Computed values

crystal	space group	functional	remark	mixing energy relative to WAlO4 and MoAlO4 in the Cmmm structure [meV per atom]
molybdenum tungsten aluminum oxide (MoW2Al3O12)	C2/m, no. 12	rMS-RPBEl	doubtful: it includes the strain energy of another functional's geometry	-27.05